Computed values

We ran PET-OMat-S (machine-learned potential) on NbRh in P2/m and found that its lowest ω_opt(Γ) (< 0 if imaginary) is 82.58 cm⁻¹.
When orthorhombic Pb3S2Se in Immm is calculated with DFT (PBEsol), the lowest ω_opt(Γ) (< 0 if imaginary) is 35.58 cm⁻¹.
We ran r2SCAN meta-GGA on monoclinic Nb10SnPb in C2/m (-1.5% uniaxial strain along [100]) and found that its lowest ω_opt(Γ) (< 0 if imaginary) is 61.59 cm⁻¹.
We ran r2SCAN meta-GGA on hexagonal BaSrPH in P6_3mc and found that its lowest ω_opt(Γ) (< 0 if imaginary) is 55.66 cm⁻¹, its mean electronic dielectric constant ε∞ is 5.580, its long-wavelength index of refraction (isotropic average) is 2.362 and its signed birefringence (nε − nω) is 0.028.